PBEsol on HSE06 geometries run on elemental silicon-I, divacancy (V_Si–V_Si), charge -1, spin 1/2, about Cs symmetry, nucleus: Si with 3 Si at 2.34 to 2.35 Å, 5.89 Å from the atom with the most spin (remark: the ground state is unsure; may not be the lowest state of this charge; another electronic state than HSE06's; may be spin-contaminated; not the lowest state that a search found) finished: net spin on the atom (in its Voronoi cell) = -0.010 electrons
hybrid DFT (HSE06) run on 4H-carborundum, vacancy on the Si sublattice adjacent to a C-on-Si antisite (V_Si–C_Si), 4H polytype, charge -3, spin 1/2, on the hexagonal site of Si and the quasi-cubic site of Si, about Cs symmetry, nucleus: Si with 4 C at 1.86 to 1.92 Å, 1.88 Å from the atom with the most spin, mean of 2 alike finished: net spin on the atom (in its Voronoi cell) = 0.007 electrons, net s spin on the atom (in its PAW sphere) = -0.004 electrons, net p spin on the atom (in its PAW sphere) = -0.010 electrons, net d spin on the atom (in its PAW sphere) = 0.010 electrons
hybrid DFT (HSE06) run on beta-Si3N4 [P63/m], P on Si's site next to interstitial H, charge -1, spin 1/2, about C1 symmetry, nucleus: Si with 4 N at 1.73 to 1.75 Å, 2.91 Å from the atom with the most spin (remark: this charge is never the stable one) finished: net spin on the atom (in its Voronoi cell) = 0.015 electrons, net s spin on the atom (in its PAW sphere) = 0.003 electrons, net p spin on the atom (in its PAW sphere) = 0.005 electrons, net d spin on the atom (in its PAW sphere) = 0.003 electrons
PBEsol on HSE06 geometries run on alpha-quartz silicon(IV) oxide, Pb substitutional on Si (Pb_Si), charge +1, spin 1/2, about C1 symmetry, nucleus: Pb with 4 O at 1.97 to 2.21 Å, part of the defect, 2.21 Å from the atom with the most spin (remark: HSE06, which gave the structure, may spread the hole too far) finished: net spin on the atom (in its Voronoi cell) = -0.005 electrons
PBEsol on HSE06 geometries run on monoclinic hafnium(IV) oxide [P21/c, #14], W substitutional on Hf (W_Hf), charge 0, spin 1, about C1 symmetry, nucleus: W with 7 O at 2.02 to 2.19 Å, part of the defect and with the most spin finished: net spin on the atom (in its Voronoi cell) = 1.381 electrons
DD-PBE0 on HSE06 geometries run on zinc blende SiGe, Cu substitutional on Si (Cu_Si), an ordered alloy, charge 0, spin 1/2, about Cs symmetry, nucleus: Si with 4 Ge at 2.40 Å, 6.07 Å from the atom with the most spin (remark: not the lowest state that a search found; not HSE06's ground state; probably depends on the cell's size; a mean over unlike nuclei or directions; sensitive to the k-mesh) finished: net spin on the atom (in its Voronoi cell) = 0.015 electrons
DD-PBE0 on HSE06 geometries run on sinoite (disilicon dinitride oxide), Ge substitutional on Si (Ge_Si), charge -1, spin 1/2, about C1 symmetry, nucleus: Si with 1 O at 1.63 Å and 3 N at 1.69 to 1.74 Å, 3.1 Å from the atom with the most spin (remark: this charge is never the stable one) finished: net spin on the atom (in its Voronoi cell) = 0.007 electrons